PBEsol gives the (100) surface plane of Co$_{3}$Ag$_{2}$Cu$_{2}$ [No. 107] (6.6 Å film) a specific surface energy of 1.81 J/m^2.

GAM predicts that the (11-20) surface of Rh3Co4 [R-3m] (5.2 Å film) (remark: doubtful: it includes the strain energy of another functional's geometry) has a specific surface energy of 2.27 J/m^2.

r²SCAN+D4 gives the (100) surface of FrNa2P [Pmmn] (7.4 Å film) a specific surface energy of 0.46 J/m^2.

vdW-DF3-opt2 gives the (100) surface of MoPd3 [I4/mmm] (7.7 Å film) a specific surface energy of 2.42 J/m^2.

r2SCAN gives the (010) surface plane of In$_{3}$Al$_{2}$As$_{4}$Sb [No. 44] (6.4 Å film) a specific surface energy of 0.68 J/m^2.

PET-OMat-S (machine-learned potential) predicts that the (100) surface plane of MnPt$_{5}$ [No. 65] (7.7 Å film) has a specific surface energy of 1.96 J/m^2.

MACE-MPA-0 (machine-learned potential) gives the (010) surface of FeN2 [Pnnm] (9.1 Å film) a specific surface energy of 1.17 J/m^2.

rVV10 gives the (110) surface plane of NiBiTe [No. 31] (12.7 Å film) (remark: doubtful: it includes the strain energy of another functional's geometry) a specific surface energy of 0.57 J/m^2.

r²SCAN+rVV10 gives the (001) surface plane of Zr$_{3}$CoSi$_{2}$ [No. 62] (10.3 Å film) (remark: doubtful: it includes the strain energy of another functional's geometry) a specific surface energy of 2.12 J/m^2.

LDA predicts that the (100) surface plane of layered perovskite NaLaTiO$_{4}$ (9.4 Å film) (remark: doubtful: it includes the strain energy of another functional's geometry) has a specific surface energy of 1.06 J/m^2.

HSE06 gives the (110) surface of Nb3Rh [Fm-3m] (6.8 Å film) (remark: doubtful: it includes the strain energy of another functional's geometry) a specific surface energy of 2.58 J/m^2.

HISS gives the (110) surface plane of RbKNaSb [No. 216] (11.5 Å film) (remark: doubtful: it includes the strain energy of another functional's geometry) a specific surface energy of 0.26 J/m^2.

HSE06 gives the (111) surface plane of Ag$_{3}$ZnIn$_{8}$ [No. 221] (11.3 Å film) (remark: doubtful: it includes the strain energy of another functional's geometry) a specific surface energy of 0.55 J/m^2.

r²SCAN+D3(BJ) predicts that the (11$\bar{2}$0) surface plane of SrHOBr [No. 186] (6.2 Å film) has a specific surface energy of 0.54 J/m^2.

N12 predicts that the (110) surface plane of ScCoCuIn [No. 216] (4.4 Å film) (remark: doubtful: it includes the strain energy of another functional's geometry) has a specific surface energy of 1.34 J/m^2.

r2SCAN gives the (010) surface plane of cotunnite-type MnF$_{2}$ [No. 62] (10.5 Å film) (remark: not the ground state; doubtful: the cells may differ in a second way, such as a distortion that only some of them made, so their differences needn't come from the stated change) a specific surface energy of 0.39 J/m^2.

PET-MAD-S 1.6 (machine-learned potential) predicts that the (101) surface plane of RbCaCl$_{3}$ [No. 127] (6.5 Å film) has a specific surface energy of 0.28 J/m^2.

r2SCAN predicts that the (100) surface plane of BaAg$_{2}$SiSe$_{2}$Te$_{2}$ [No. 5] (3.7 Å film) has a specific surface energy of 0.25 J/m^2.

MACE-MPA-0+D3(BJ) (machine-learned potential) gives the (110) surface plane of thortveitite-type Ca$_{2}$As$_{2}$O$_{7}$ [No. 12] (5.5 Å film) (remark: doubtful: the cells may differ in a second way, such as a distortion that only some of them made, so their differences needn't come from the stated change) a specific surface energy of 0.92 J/m^2.

PET-OMat-S (machine-learned potential) gives the (100) surface plane of WPt$_{4}$Cu$_{3}$ [No. 139] (5.8 Å film) a specific surface energy of 1.99 J/m^2.

PBEsol gives the (110) surface of CoNi4 [I4/m] (3.9 Å film) a specific surface energy of 2.92 J/m^2.

r2SCAN gives the (010) surface plane of TlCuTiTe$_{3}$ [No. 11] (5.8 Å film) a specific surface energy of 0.41 J/m^2.

WC predicts that the (001) surface plane of Ti$_{5}$Mo [No. 2] (13.2 Å film) (remark: doubtful: it includes the strain energy of another functional's geometry) has a specific surface energy of 2.06 J/m^2.

HSE12s gives the (100) surface plane of SrScPt$_{2}$Zn [No. 119] (10.4 Å film) (remark: doubtful: it includes the strain energy of another functional's geometry) a specific surface energy of 1.03 J/m^2.